Computed values

sample 22 of the contact of amorphous Ti<sub>0.50</sub>Si<sub>0.50</sub> on silicon with Si replaced by Ga at plane 3, site 1 (4 Si neighbours) | r2SCAN (VASP, relaxed) | segregation energy from the bulk: -0.294 eV | shift of the electron barrier: 0.573 eV | volume added by the dopant: 1.33 Å³
Σ3(112) Mo GB with B inserted in cavity 1 | PET-MAD (a learned potential) | segregation energy per defect: -1.40 eV | boundary energy: -1.24 J/m² | excess volume: 0.500 Å
a Σ11(113) grain boundary in Cu with S for its tight atom | r2SCAN | segregation energy per defect: -0.246 eV | excess volume: 1.66 Å
oxygen on Ru(0001), after 4 L of O2 at 400 K | the mean of r2SCAN and BEEF-vdW | adsorption energy of the last O atoms: -2.26 eV | mean O adsorption energy: -2.75 eV
O<sub>ads</sub> on Nb(110) (O<sub>2</sub> dose 300 L, dosing temperature 200 K) | PET-MAD (a learned potential) | adsorption energy of the last O atoms: -4.93 eV | mean O adsorption energy: -5.49 eV
substitutional Ga on Si site 13 (4 Ti, 2 Ge and 1 Si neighbors) in the amorphous Ti<sub>0.33</sub>(Si,Ge)0.67 contact layer on Si<sub>0.5</sub>Ge<sub>0.5</sub> (sample 4) | a tunnelling model on HSE06 + spin-orbit coupling | log10 of the contact resistivity in Ω cm²: -8.65
the insertion of AlBr into H3Si-PH2 | OrbMol (a learned potential, on PBE0 structures) | binding energy of the complex: 19.24 kJ/mol | insertion barrier: 157.51 kJ/mol | reaction energy: -83.34 kJ/mol
substitutional selenium impurity at the amorphous-Ti<sub>0.50</sub>Si<sub>0.50</sub>-on-Si contact (sample 23, atomic plane 2, Si site 4, first shell of 2 Ti and 3 Si) | r2SCAN | volume added by the dopant: 8.26 Å³ | energy left once the dopant is taken out: 0.00079 eV | volume change left once the dopant is taken out, in size: 0.24 Å³
O on Ag(111) under +1% strain | PET-MAD (a learned potential) | O adsorption energy at 1/4 ML: -1.49 eV | O adsorption energy from 1/4 to 1/2 ML: -0.276 eV | O adsorption energy from 1/2 to 1 ML: 1.05 eV | upright O vibration at 1/4 ML: 359 cm⁻¹
sample 2 of the contact of amorphous Co<sub>0.50</sub>Si<sub>0.50</sub> on silicon with Si replaced by Ga at plane 3, site 3 (4 Si neighbours) | r2SCAN (our DFT code, unrelaxed) | segregation energy from the bulk: -0.193 eV | shift of the electron barrier: 0.320 eV
Si(110)/SiO<sub>2</sub> interface (model A) with Si hopping via O-Si⁴⁺-O around site 8 (θ(Si-O-Si) = 129°, 153°) | PET-MAD (a learned potential) | formation energy relative to the atom in crystalline Si: 3.81 eV | energy change in the hop: -0.300 eV
O/Re(0001) | BEEF-vdW (Quantum ESPRESSO, free layers: 2, k points: 12, layers: 4) | O adsorption energy at 1/4 ML: -3.53 eV | O adsorption energy from 1/4 to 1/2 ML: -3.41 eV | O adsorption energy from 1/2 to 1 ML: -3.00 eV | upright O vibration at 1/4 ML: 518 cm⁻¹
Sb-doped a-Ti<sub>0.50</sub>Si<sub>0.50</sub>/Si contact (wide sample 4, dopant on Si site 1 in the film, next to 2 Ti + 4 Si) | r2SCAN | volume added by the dopant: 4.45 Å³ | energy left once the dopant is taken out: 0.00071 eV | volume change left once the dopant is taken out, in size: 0.052 Å³
one oxygen atom moving along the Ge-CH<sub>2</sub>-Si⁴⁺ linkage (one Si⁴⁺ replaced by Ge, the bridging O by CH<sub>2</sub>) in an amorphous SiO<sub>2</sub> network containing one O vacancy (across 43, 158° Si-O-Si angle) | HSE06 (CP2K, on relaxed structures, test path: True) | energy change in the hop: -0.767 eV | migration barrier: 2.32 eV
Σ3(112) GB in Cu with interstitial C at site 1 in a 2× supercell | r2SCAN (our DFT code, relaxing) | segregation energy per defect: -0.88 eV | boundary energy: 0.217 J/m² | excess volume: 0.330 Å | specific resistance: 0.4434 fΩ m²
oxygen diffusion along the O–Si⁴⁺–O pathway around site 60 in a-SiO<sub>2</sub> model C (∠Si–O–Si = 131°, 129°) | HSE06 | formation energy relative to the atom in crystalline Si: 4.34 eV | energy change in the hop: 0.155 eV | migration barrier: 2.65 eV
oxygen on Sc(0001) at -4.8% strain | r2SCAN (VASP, free layers: 2, k points: 12, layers: 6) | O adsorption energy at 1/4 ML: -6.41 eV | change in work function at 1/4 ML: -0.11 eV | upright O vibration at 1/4 ML: 368 cm⁻¹
atomic oxygen on the Al monolayer supported on Ru(0001) | the mean of r2SCAN and BEEF-vdW | O adsorption energy at 1/4 ML: -4.56 eV | O adsorption energy from 1/4 to 1/2 ML: -4.49 eV | O adsorption energy from 1/2 to 1 ML: -4.60 eV | change in work function at 1/4 ML: 0.38 eV | upright O vibration at 1/4 ML: 477 cm⁻¹ | energy of swapping the top two layers under oxygen: 1.2 eV/atom
As_Si defect coordinated to 2 Ge and 2 Si at site 1 in plane 5 of Si<sub>0.5</sub>Ge<sub>0.5</sub>/a-Ti<sub>0.50</sub>(Si,Ge)0.50 junction sample 2 | a tunnelling model on r2SCAN (VASP, relaxed) | log10 of the contact resistivity in Ω cm²: -9.54
N diffusing via the O-Si⁴⁺-O path in amorphous SiO<sub>2</sub> at a strain of -3.0% (model A, site 79, Si-O-Si bond angles of 137° and 138°) | PET-MAD (a learned potential) | energy change in the hop: 0.230 eV | migration barrier: 2.22 eV
(10-15) ruthenium grain boundary containing an interstitial carbon impurity in cavity 2 | r2SCAN (our DFT code, relaxing) | segregation energy per defect: -1.30 eV | excess volume: 0.290 Å | specific resistance: 0.724 fΩ m²
Ge diffusion along Si⁴⁺–O–Si⁴⁺ in a-SiO<sub>2</sub> (model G, site 29, ∠Si–O–Si = 133°) at ε = +8.0% | PET-MAD (a learned potential) | energy change in the hop: 0.195 eV | migration barrier: 0.873 eV
interstitial P in the amorphous film of an a-Ti<sub>0.50</sub>(Si,Ge)0.50/Si<sub>0.5</sub>Ge<sub>0.5</sub> contact (site 1, 1 Ti, 2 Ge and 4 Si neighbors, sample 14) | a tunnelling model on r2SCAN (VASP, relaxed) | log10 of the contact resistivity in Ω cm²: -9.00
reaction in which AlCl inserts into the bond between H<sub>3</sub>Si and SH | OrbMol (a learned potential, on PBE0 structures) | binding energy of the complex: 19.41 kJ/mol | insertion barrier: 88.00 kJ/mol | reaction energy: -116.06 kJ/mol
Sb diffusion via the O–Si⁴⁺–S_O path at the Si(110)/SiO<sub>2</sub> interface (ε = +1.5%, model E, site 25, ∠Si–O–Si = 157°, 138°) | r2SCAN (VASP, relaxed) | formation energy relative to the atom in crystalline Si: 2.70 eV | energy change in the hop: -1.13 eV
Ge hopping along C(for Si²⁺)-O-Si⁴⁺ at a Si(001)/SiO2 interface, model A (across 19: Si-O-Si 144°) | PET-MAD (a learned potential) | formation energy relative to the atom in crystalline Si: 1.85 eV | energy change in the hop: 2.03 eV
interfacial H hop in Si(001)/SiO<sub>2</sub> (model B, O-Si⁴⁺-O route around site 30, ∠Si-O-Si 153°/157°) | HSE06 (VASP, on relaxed structures) | energy change in the hop: -0.0179 eV | migration barrier: 1.20 eV
atomic oxygen on the Ru monolayer supported on Re(0001) | HSE06 (our DFT code) | O adsorption energy at 1/4 ML: -2.97 eV | O adsorption energy from 1/4 to 1/2 ML: -2.12 eV | O adsorption energy from 1/2 to 1 ML: -1.64 eV | change in work function at 1/4 ML: 0.56 eV
oxygen chemisorbed on a one-atom-thick zinc overlayer on the (0001) face of rhenium at +6.5 percent strain | PET-MAD (a learned potential) | O adsorption energy at 1/4 ML: -3.50 eV | O adsorption energy from 1/4 to 1/2 ML: -3.86 eV | O adsorption energy from 1/2 to 1 ML: -2.15 eV | upright O vibration at 1/4 ML: 317 cm⁻¹
Σ9(114) grain boundary in Mo with O in hole 3 and O for its roomy atom and O for its tight atom | LDA (CP2K, unrelaxed, minimal basis) | specific resistance: 1.095 fΩ m²
oxygen on a monolayer of Fe on Pd on Fe(110) at +2% strain | PET-MAD (a learned potential) | O adsorption energy at 1/4 ML: -5.89 eV | O adsorption energy from 1/4 to 1/2 ML: -3.34 eV | O adsorption energy from 1/2 to 1 ML: -3.41 eV | upright O vibration at 1/4 ML: 505 cm⁻¹
As for Si in plane 1 (site 1, with 1 Mo and 4 Si as neighbours) at a contact of amorphous Mo0.33Si0.67 on Si, sample 1 | r2SCAN (VASP, unrelaxed) | segregation energy from the bulk: -0.14 eV | shift of the electron barrier: -0.131 eV